Crystal	Symmetry	System	Theory	Remark	Result
Ba₂BiAlS₅(010) surface	Cmc2₁	outermost layer S, subsurface Bi	r²SCAN+rVV10	-	occupied surface-state level above the bulk VBM 0.50 eV; onset of empty surface states below the bulk CB edge 0.11 eV; direction-averaged surface stress (tensile positive) 0.5 N/m
wurtzite gallium(III) nitride	-	P_{N}-Sc_{Ga} pair	hybrid DFT (HSE06)	-	transition level ε(0/1+) measured from the VBM 0.28 eV; transition level ε(0/1+) measured down from the CBM 2.92 eV
K4GeSe4	P-43n	Al on Ge's site, site 6c at 0.25 0.5 0	r²SCAN+rVV10 with HSE06 band edges	-	ZPL (e⁻ capture at q = 0) 2.25 eV; reorganisation energy λ for electron capture by a centre of charge 0 0.92 eV; ⟨ħω⟩ (e⁻ capture, initial q = 0) 21 meV; lower limit of the Huang-Rhys parameter for electron capture at q = 0 42.8; classical nonradiative multiphonon (NMP) barrier for electron capture in charge state 0 0.49 eV; emission maximum assuming radiative electron capture by a center of charge 0 1.34 eV
SrSn₂Cl₆·5H₂O	C2/c	N_{O}, on the 8f position with (x, y, z) = (0.18, 0.07, 0.32)	r²SCAN+rVV10 with HSE06 band edges	-	ZPL (e⁻ capture at q = 0) 3.55 eV; reorganisation energy λ for electron capture by a centre of charge 0 1.39 eV; ⟨ħω⟩ (e⁻ capture, initial q = 0) 44 meV; classical nonradiative multiphonon (NMP) barrier for electron capture in charge state 0 0.84 eV; emission maximum assuming radiative electron capture by a center of charge 0 2.16 eV; emission FWHM at 300 K for electron capture in charge state 0 0.70 eV
HgZn₂S₃	Fdd2	Zn-site vanadium, 8a (0, 0, 1.0)	hybrid DFT (HSE06)	-	transition level ε(0/1+) measured from the VBM 1.70 eV; transition level ε(0/1+) measured down from the CBM 0.40 eV
Sc₀.₇₅Ti₀.₂₅Te	P6₃/mmc	random mixed crystal	r²SCAN+rVV10	-	mean first-shell distance R for Sc–Te pairs 2.93 angstrom; mean first-shell distance R for Ti–Te pairs 2.90 angstrom
Cu3Au-type NbIr₃(110) surface	-	outermost layer NbIr, subsurface 2 Ir	DFT (r2SCAN)	-	workfunction 3.84 eV
hexagonal lanthana	P3̄m1	Y_{La}-V_{La} pair	hybrid DFT (HSE06)	a level of Y_La(-1) may be missing	binding energy of the complex (n-type limit, E_F = E_c, positive = bound) -0.15 eV